Within PBEsol with spin–orbit coupling, LuIr2 [Fd-3m] is found to have a (1/ρ)(dρ/dT) at 300 K of 0.35 % per K, a volume resistivity at 77 K of 25 μΩ cm, a resistivity of a 8 nm nanowire along the most favorable of the three axes at 300 K of 170 μΩ cm, an electronic mean free path λ at T = 300 K weighted by contribution to the current of 2.6 nm, a Drude scattering time τ at 300 K of 7.3 fs and a Wiedemann–Franz electronic thermal conductivity at 300 K of 5.6 W/m·K.
Within PBEsol with spin–orbit coupling, CdI2-type rhodium ditelluride is found to have a (1/ρ)(dρ/dT) at 300 K of 0.35 % per K, a volume resistivity at 77 K of 5.3 μΩ cm, a resistivity of a 8 nm nanowire along the most favorable of the three axes at 300 K of 37 μΩ cm, an electronic mean free path λ at T = 300 K weighted by contribution to the current of 5.3 nm, a Drude scattering time τ at 300 K of 6.8 fs and a Wiedemann–Franz electronic thermal conductivity at 300 K of 27 W/m·K.
Ni3CdN [Pm-3m] was studied in r²SCAN, where its (1/ρ)(dρ/dT) at 300 K equals 0.37 % per K, its volume resistivity at 77 K equals 6.7 μΩ cm, its resistivity of a 8 nm nanowire along the most favorable of the three axes at 300 K equals 61 μΩ cm, its electronic mean free path λ at T = 300 K weighted by contribution to the current equals 6.7 nm, its Drude scattering time τ at 300 K equals 9.9 fs and its Wiedemann–Franz electronic thermal conductivity at 300 K equals 18 W/m·K.
Within PBEsol with spin–orbit coupling, tetragonal ScPd₆Sb [P4/mmm, No. 123] is found to have a (1/ρ)(dρ/dT) at 300 K of 0.35 % per K, a volume resistivity at 77 K of 5.3 μΩ cm, a resistivity of a 8 nm nanowire along the most favorable of the three axes at 300 K of 58 μΩ cm, an electronic mean free path λ at T = 300 K weighted by contribution to the current of 11 nm, a Drude scattering time τ at 300 K of 19 fs and a Wiedemann–Franz electronic thermal conductivity at 300 K of 27 W/m·K.
Within r²SCAN, cubic Sc₃ZnO [Pm-3m, No. 221] is found to have a (1/ρ)(dρ/dT) at 300 K of 0.41 % per K, a volume resistivity at 77 K of 2.2 μΩ cm, a resistivity of a 8 nm nanowire along the most favorable of the three axes at 300 K of 39 μΩ cm, an electronic mean free path λ at T = 300 K weighted by contribution to the current of 9.3 nm, a Drude scattering time τ at 300 K of 23 fs and a Wiedemann–Franz electronic thermal conductivity at 300 K of 31 W/m·K.
Within r²SCAN, monoclinic Sc₆As₅S [C2/m, No. 12] is found to have a (1/ρ)(dρ/dT) at 300 K of 0.39 % per K, a volume resistivity at 77 K of 1.5 μΩ cm, a resistivity of a 8 nm nanowire along the most favorable of the three axes at 300 K of 54 μΩ cm, an electronic mean free path λ at T = 300 K weighted by contribution to the current of 19 nm, a Drude scattering time τ at 300 K of 26 fs and a Wiedemann–Franz electronic thermal conductivity at 300 K of 45 W/m·K.
tetragonal CaCu₂Si₂ [I4/mmm, No. 139] was studied in r²SCAN, where its (1/ρ)(dρ/dT) at 300 K equals 0.39 % per K, its volume resistivity at 77 K equals 1.0 μΩ cm, its resistivity of a 8 nm nanowire along the most favorable of the three axes at 300 K equals 17 μΩ cm, its electronic mean free path λ at T = 300 K weighted by contribution to the current equals 15 nm, its Drude scattering time τ at 300 K equals 16 fs and its Wiedemann–Franz electronic thermal conductivity at 300 K equals 86 W/m·K.
monoclinic hafnium tritelluride (HfTe₃) [P2₁/m, No. 11] was studied in PBEsol with spin–orbit coupling, where its (1/ρ)(dρ/dT) at 300 K equals 0.35 % per K, its volume resistivity at 77 K equals 7.4 μΩ cm, its resistivity of a 8 nm nanowire along the most favorable of the three axes at 300 K equals 20 μΩ cm, its electronic mean free path λ at T = 300 K weighted by contribution to the current equals 6.9 nm, its Drude scattering time τ at 300 K equals 8.8 fs and its Wiedemann–Franz electronic thermal conductivity at 300 K equals 19 W/m·K.
hexagonal BaCu [P6₃/mmc, No. 194] was studied in r²SCAN, where its (1/ρ)(dρ/dT) at 300 K equals 0.34 % per K, its volume resistivity at 77 K equals 6.8 μΩ cm, its resistivity of a 8 nm nanowire along the most favorable of the three axes at 300 K equals 50 μΩ cm, its electronic mean free path λ at T = 300 K weighted by contribution to the current equals 11 nm, its Drude scattering time τ at 300 K equals 21 fs and its Wiedemann–Franz electronic thermal conductivity at 300 K equals 23 W/m·K.
CaLaCuSi3 [Fmmm] was studied in r²SCAN, where its (1/ρ)(dρ/dT) at 300 K equals 0.38 % per K, its volume resistivity at 77 K equals 6.1 μΩ cm, its resistivity of a 8 nm nanowire along the most favorable of the three axes at 300 K equals 45 μΩ cm, its electronic mean free path λ at T = 300 K weighted by contribution to the current equals 5.5 nm, its Drude scattering time τ at 300 K equals 11 fs and its Wiedemann–Franz electronic thermal conductivity at 300 K equals 16 W/m·K.
Within r²SCAN, Nb3N2 [R-3c] is found to have a (1/ρ)(dρ/dT) at 300 K of 0.42 % per K, a volume resistivity at 77 K of 4.7 μΩ cm, a resistivity of a 8 nm nanowire along the most favorable of the three axes at 300 K of 56 μΩ cm, an electronic mean free path λ at T = 300 K weighted by contribution to the current of 3.0 nm, a Drude scattering time τ at 300 K of 6.9 fs and a Wiedemann–Franz electronic thermal conductivity at 300 K of 16 W/m·K.
Within r²SCAN, hexagonal HfPdAs [P-62m, No. 189] is found to have a (1/ρ)(dρ/dT) at 300 K of 0.35 % per K, a volume resistivity at 77 K of 28 μΩ cm, a resistivity of a 8 nm nanowire along the most favorable of the three axes at 300 K of 120 μΩ cm, an electronic mean free path λ at T = 300 K weighted by contribution to the current of 1.9 nm, a Drude scattering time τ at 300 K of 4.9 fs and a Wiedemann–Franz electronic thermal conductivity at 300 K of 5.4 W/m·K.